First-principles data

## amorphous InGaZnO4 of low density (5.53 g/cm³), Zn atom (bonded to 4 O; 3.35 Å from the defect) at an O vacancy holding two H (charge +2; as one H on metal and a hydroxyl; the missing O was bonded to 1 In and 2 Ga; nearest metals Ga at 1.7 Å, In at 2.2 Å, Ga at 2.5 Å, Zn at 3.0 Å and Ga at 3.5 Å)
r²SCAN results
remark: not checked against measurements; a learned potential made the glass; without the cell's charged background, about 0.2 eV higher per unit of positive charge; with the core hole its sign may differ
Zn 1s binding energy shift in the initial-state approximation, relative to the Zn mean in the pristine film: -0.05 eV
change in the atom's initial-state Zn 1s binding energy on introducing the defect: -0.05 eV

## amorphous In-Zn oxide (In:Zn = 1:3), Zn atom (bonded to 5 O; 3.95 Å from the defect) at an O vacancy (charge +2; the missing O was bonded to 1 In and 3 Zn; nearest metals Zn at 1.9 Å, In at 2.6 Å, Zn at 2.7 Å, Zn at 2.7 Å and Zn at 3.1 Å)
r²SCAN results
remark: not checked against measurements; a learned potential made the glass; without the cell's charged background, about 0.2 eV higher per unit of positive charge; with the core hole its sign may differ
Zn 1s binding energy shift in the initial-state approximation, relative to the Zn mean in the pristine film: -0.15 eV
change in the atom's initial-state Zn 1s binding energy on introducing the defect: 0.11 eV